According to r2SCAN meta-GGA, Fe2LaSi4Y in Pm has a modulus of elasticity in shear of 65.2 GPa, a modulus of elasticity of 160 GPa, a transverse contraction ratio of 0.23, a mass density of 5.39 g/cm³, an inverse volume compressibility of 96.6 GPa and a universal anisotropy index A^U of 0.36. According to r2SCAN+rVV10, I4NaTe in I-4m2 has a density of states at the Fermi energy including spin-orbit interaction of 0.17 per eV per atom. At the r2SCAN meta-GGA level, Al3Sr2Zn in Pmm2 shows a partial DOS of Sr 4d states at EF per eV and Sr atom of 0.50, a partial DOS of Zn 3d states at EF per eV and Zn atom of 0.009 and a partial DOS of Al 3p states at EF per eV and Al atom of 0.48. According to r2SCAN meta-GGA, B2 ScMg in Pm-3m has an optical dielectric constant (real part, 633 nm) of -3.2 and a dielectric loss factor ε″ at 633 nm wavelength of 18. At the r2SCAN+rVV10 level, AlNb4Te8 in R3m shows a modulus of elasticity in shear of 28.3 GPa, a modulus of elasticity of 73.6 GPa, a transverse contraction ratio of 0.30, a mass density of 6.69 g/cm³, an inverse volume compressibility of 61.7 GPa and a universal anisotropy index A^U of 0.26. According to r2SCAN meta-GGA, Au2Cu3 in Immm has a density of states at the Fermi energy including spin-orbit interaction of 0.27 per eV per atom. At the HSE06 hybrid DFT level, IrMnO6Rh in P-31c shows a computed spin-resolved band gap (one channel) of 3.80 eV. At the r2SCAN+rVV10 level, Ca3GaAs3 in Cmce shows a number of electrons in occupied 4s states per Ga atom of 1.1, an occupied Ga 4s band center relative to the valence band maximum of -7.58 eV, a number of electrons in occupied 4p states per Ga atom of 2.1, a number of electrons in occupied 4s states per As atom of 1.7, an occupied As 4s band center relative to the valence band maximum of -10.05 eV and a number of electrons in occupied 4p states per As atom of 4.5.